{"compound": "hydrogen interstitial (H_i) in the vicinity of the bixbyite In2O3(001)–amorphous Al2O3 interface", "system": "0.6 Å inside a-Al2O3 from interface 2, coordinated by 1 O (q = +1) or 2 Al (q = -1)", "method": "hybrid DFT (HSE06)", "remark": "one site in one model; a metastable level; its depth differs with its charge; this method missed its lab check; includes rebonding", "vertical level above valence band of bixbyite In2O3 (charge -1 to 0) [eV]": 0.46, "relaxation energy after the vertical transition (charge -1 to 0) [eV]": 1.75, "mass-weighted displacement ΔQ between the charge states (0/-1) [amu^½ Å]": 5.8}